Computed values

Os2AlInO8 (space group P-1) by SCAN+rVV10 => D(E) averaged from about 0.4 eV below to about 0.4 eV above EF 0.247 states/eV per atom, spin polarisation near the Fermi level -0.39 %, maximum local spin moment 0.959 μB
rhombohedral Pd3PtSr2 (space group R-3m), Zn substituting for Pt (Zn_Pt), 1 of 4 replaced by DFT (r2SCAN) => D(E) averaged from about 0.4 eV below to about 0.4 eV above EF 0.411 states/eV per atom
tetragonal Al2Mo2Ti (space group P4/mbm), neutral B interstitial (B_i), 30-site supercell by DFT (LDA) => D(E) averaged from about 0.4 eV below to about 0.4 eV above EF 0.531 states/eV per atom
tetragonal AuNi4Y2As3 (space group P-4m2), neutral Y vacancy (V_Y), 30-site supercell by DFT (LDA) => D(E) averaged from about 0.4 eV below to about 0.4 eV above EF 0.638 states/eV per atom
Zr4TeSe3 (space group Pmm2) by DFT (r2SCAN) => D(E) averaged from about 0.4 eV below to about 0.4 eV above EF 0.425 states/eV per atom, highest phonon frequency at q = 0 for the cell used in the calculation 233.6 cm^-1
trigonal TiTa2Sr3O9 (space group P-3m1), N substituting for O (N_O) (next to 2 Ta), 11.1% N doping by HISS => D(E) averaged from about 0.4 eV below to about 0.4 eV above EF 0.157 states/eV per atom
tetragonal Cu2Pt2Y (space group I4/mmm), neutral Cu self-interstitial (Cu_i), 25-site supercell by hybrid DFT (HSE06) => D(E) averaged from about 0.4 eV below to about 0.4 eV above EF 0.270 states/eV per atom
cubic Ni5Nb (space group F-43m), neutral antisite Ni on the Nb sublattice (Ni_Nb), 24-site supercell by MS-B86bl => D(E) averaged from about 0.4 eV below to about 0.4 eV above EF 0.996 states/eV per atom, spin polarisation near the Fermi level -28.98 %, total spin magnetic moment of the cell 6.663 μB, maximum local spin moment 1.057 μB